1. CsK2TlNbO3F3 (I4mm, tetragonal): r2SCAN meta-GGA high-frequency dielectric constant ε_∞ (r2SCAN) 3.23
2. GaS2 (P-1, triclinic): r2SCAN meta-GGA high-frequency dielectric constant ε_∞ (r2SCAN) 5.37
3. NaAlGeTe4 (I-4, tetragonal): r2SCAN meta-GGA high-frequency dielectric constant ε_∞ (r2SCAN) 7.03
4. beta-Li5AlO4: r2SCAN meta-GGA high-frequency dielectric constant ε_∞ (r2SCAN) 2.65
5. (CO2)(TeF6) (Cmmm, orthorhombic): r2SCAN meta-GGA high-frequency dielectric constant ε_∞ (r2SCAN) 1.99
6. Cs3SbSe4 (Pnma, orthorhombic): r2SCAN meta-GGA high-frequency dielectric constant ε_∞ (r2SCAN) 4.24
7. Ga5V4O16(PO4)·H2O (P1, triclinic): r2SCAN meta-GGA high-frequency dielectric constant ε_∞ (r2SCAN) 2.73
8. Ga5Al3SiO14 (R3, rhombohedral): r2SCAN meta-GGA high-frequency dielectric constant ε_∞ (r2SCAN) 3.36
9. BaBiInWO6 (P2_1/m, monoclinic): r2SCAN meta-GGA high-frequency dielectric constant ε_∞ (r2SCAN) 5.86
10. MoSeS (P-3m1, trigonal): r2SCAN meta-GGA high-frequency dielectric constant ε_∞ (r2SCAN) 12.39
11. chalcopyrite CdSiAs2: r2SCAN meta-GGA high-frequency dielectric constant ε_∞ (r2SCAN) 11.39 [observed: electronic permittivity 11.6 (in the basal plane)]
12. Cu3PSe4 (Pmn21): r2SCAN meta-GGA high-frequency dielectric constant ε_∞ (r2SCAN) 12.42